Simulation summary

formula	symmetry	theory	remark	enthalpy of mixing ΔH_mix from the Pm end members In3GaN4 and Al3GaN4 [meV per atom]
AlIn2GaN4	#8	revPBE+D3(BJ)	doubtful: it includes the strain energy of another functional's geometry	40.94